{"formula": "H interstitial in amorphous InGaZnO4 (cooling rate 3 K/ps)", "case": "168-atom cell, configuration 6", "xc": "r2SCAN meta-GGA", "remark": "a learned potential made the glass; not checked against measurements", "site-averaged energy over all O sites above the lowest-energy form found, q = +1 [eV]": 1.03, "standard deviation of the energy distribution over all O sites, +1 charge state [eV]": 0.43}